Calculated properties

Q: What does r2SCAN give for β-NaGaO2?
A: The density is 3.95 g/cm³, the energy above competing phases is -118 meV/atom and the cohesive energy is 4.46 eV/atom.
Measurements on it find a density of 3.91 g/cm³ (β-NaFeO2 type).

Task: estimate the r2SCAN result for Zr6CoAs2 (space group P-62m).
Answer: resistivity at 300 K 62 μΩ cm

Task: estimate the the Bethe-Salpeter equation (on r²SCAN's bands) result for CaHF (space group P42/mmc).
Answer: binding energy of the lowest singlet exciton by the Bethe-Salpeter equation 0.880 eV, height of the first bright exciton above the lowest singlet 0.000 meV, separation of the lowest singlet from the first that isn't dark 0.000 meV, total oscillator strength of the first bright exciton 2.61 per nm³ and best-polarised oscillator strength of the first bright exciton 7.8 per nm³

Q: What does r2SCAN give for Li2Mo2O7 (space group C2/m)?
A: The magnetic moment is 0.0 μB/atom.

Task: estimate the r²SCAN+rVV10 result for Sb2TeCl (space group R-3m).
Answer: formation energy -0.4 eV/atom

Task: estimate the LDA result for Ga4Al6Sn (space group Immm).
Answer: density 4.86 g/cm³ and states at Fermi level 0.41 per eV per atom

Q: What does r²SCAN+rVV10 give for CsSeO3 (space group Cc)?
A: The volume is 21 Å³/atom.

Task: estimate the PBEsol, at 300 K with vibrations result for Mg3Rh5 (space group Im-3m).
Answer: volume at 300 K with vibrations by PBEsol 14.46 Å³ per atom

Q: What does r2SCAN give for AlBr2O4(ClO2) (space group C2)?
A: The formation energy is -0.5 eV/atom.

Task: estimate the r²SCAN+rVV10 result for Tl3SbS3 (space group R3m).
Answer: magnetic moment 0.0 μB/atom

Task: estimate the HSE06+D3 result for stibioclaudetite (SbAsO3).
Answer: magnetic moment 0.0 μB/atom

Q: What does linear response in PBEsol give for HfGeSe (space group P4/nmm)?
A: The electron-phonon coupling λ is 0.14.

Q: What does r2SCAN give for KIn5S8 (space group C2/m)?
A: The formation energy is -0.9 eV/atom.

Task: estimate the r2SCAN result for Y2InGe2 (space group P4/mbm).
Answer: width of the hyperbolic range of photon energy 0.00 eV, chroma C* 6, lightness L* 77, redness a* 6, least plasma energy over polarisations 3.43 eV and plasmonic quality −ε1/ε2 at 300 nm 0.41

Q: What does r²SCAN, of the electrons alone, at long wavelengths give for NaN3 (space group I4/mcm)?
A: The refractive index is 1.645 and the birefringence is 0.296.
When NaN3 (R-3m) is measured, the refractive index is 1.52 (along c) and the size of the birefringence is 0.36 (at 589 nm).

Task: estimate the r2SCAN result for KN3 (space group P2/m).
Answer: density 1.98 g/cm³, energy above competing phases 24 meV/atom and cohesive energy 3.97 eV/atom
Measurements on KN3 (I4/mcm) find a density of 2.045 g/cm³.

Task: estimate the r²SCAN+rVV10, harmonic result for BaRh2Sb2 (space group I4/mmm) (element: Sb).
Answer: root-mean-square displacement of Sb along one axis at 298 K by r2SCAN with dispersion forces 0.099 Å

Task: estimate the r²SCAN+rVV10 result for CrS2 (space group P42/mnm).
Answer: density 3.65 g/cm³, energy above competing phases 194 meV/atom, cohesive energy 3.99 eV/atom and states at Fermi level 0.22 per eV per atom

Q: What does a constant relaxation time in r²SCAN give for Rb2AuBi (space group Cmcm) (temperature: 600, doping: 19)?
A: The Seebeck coefficient with 10¹⁹ electrons per cm³ at 600 K from the bands alone is -310 μV/K and the Seebeck coefficient with 10¹⁹ holes per cm³ at 600 K from the bands alone is 539 μV/K.

Task: estimate the r2SCAN result for LiAuAl2Te4 (space group I-4).
Answer: electronic permittivity by r2SCAN 7.58

Task: estimate the r2SCAN result for NaBaRhH6 (space group F-43m).
Answer: density 3.80 g/cm³, energy above competing phases -25 meV/atom and cohesive energy 3.07 eV/atom

Task: estimate the the Bethe-Salpeter equation (on r²SCAN's bands) result for sylvite (KCl).
Answer: total oscillator strength of the first bright exciton 9.86 per nm³, height of the lowest singlet exciton above the lowest triplet 163.5 meV, binding energy of the lowest singlet exciton by the Bethe-Salpeter equation 1.190 eV and height of the first bright exciton above the lowest singlet 0.000 meV
When KCl (Fm-3m) is measured, the exciton binding energy is 0.9 eV (tightly bound (Frenkel) exciton).

Task: estimate the r2SCAN result for Os2NbGa (space group Fm-3m).
Answer: density 15.10 g/cm³, cohesive energy 6.69 eV/atom and states at Fermi level 0.065 per eV per atom

Task: estimate the r²SCAN+rVV10 result for YCo2Si2 (space group I4/mmm).
Answer: calculated band gap 0.0 eV

Task: estimate the r2SCAN result for beta-Mg3As2.
Answer: density 3.49 g/cm³
When Mg3As2 (phase not stated) is measured, the density is 3.15 g/cm³ (298 K).

Q: What does r2SCAN give for KNi3HgS2 (space group R-3m)?
A: The density is 5.46 g/cm³, the cohesive energy is 3.55 eV/atom and the states at Fermi level is 0.425 per eV per atom.

Task: estimate the anisotropic Eliashberg theory in PBEsol result for LaPd2H2 (space group P6/mmm).
Answer: superconducting temperature by anisotropic Eliashberg theory 1.3 K

Task: estimate the r2SCAN result for LiGa2 (space group P4/nmm).
Answer: magnetic moment 0.0 μB/atom

Task: estimate the r2SCAN result for K4BeP2 (space group R-3m).
Answer: electron effective mass 0.34 m_e

Task: estimate the r2SCAN result for ScPO4 (space group Cmcm).
Answer: formation energy -3.1 eV/atom

Q: What does r²SCAN+rVV10 give for Ta3TeSe5 (space group P3m1)?
A: The volume is 23 Å³/atom.

Task: estimate the phonons alone in r²SCAN, at 300 K result for L12 NbZn3.
Answer: mean free path of electrons at 300 K in r2SCAN 13.8 nm